Calculated properties

According to r2SCAN meta-GGA, the (001) surface of Ir2Ni in Pnma (15.8 Å film) has an E_vac − EF of 5.09 eV.
According to r2SCAN+rVV10, a (010)-oriented Ni5As2 surface in Ibam, #72 (t_film = 11.2 Å) has an E_vac − EF of 4.68 eV.
At the HISS level, a (110) film of RuPdGa2 (thickness ≈ 9 Å, Sn substituted for the outermost Ga) shows an E_vac − EF of 4.44 eV.
According to MS1, a (100)-oriented YbNi2Si2 surface in I4/mmm, #139 (t_film = 7.8 Å) has an E_vac − EF of 4.13 eV.
At the DFT (PBEsol) level, a (110)-oriented Mg8Pt2Ni surface in C2/m, #12 (t_film = 12.8 Å) shows an E_vac − EF of 3.64 eV.
According to HSEsol, the (110) surface of Ta2AuAl in P4mm (6.0 Å film) has an E_vac − EF of 4.64 eV.
At the DFT (PBEsol) level, a (110)-oriented Nb2WMo surface in P4/mmm, #123 (t_film = 9.0 Å) shows an E_vac − EF of 4.60 eV.
At the HISS level, a (010) film of Hf5TaC6 (t_film ≈ 15 Å, surface ∥ parent {110}_cubic) shows an E_vac − EF of 3.31 eV.